First-principles data

Compound, Symmetry, System, Method, Remark, log₁₀ solubility of He (He/host atomic ratio) at 100 °C, log₁₀ solubility of He (He/host atomic ratio) at 400 °C, log₁₀ solubility of He (He/host atomic ratio) at 800 °C
trinickel silicide, Pm-3m, "interstitial He (He(i)), at 1 bar He, assuming no compound formation", PBEsol on rescaled r2SCAN geometries, not checked against measurements, -74.0, -43.7, -29.7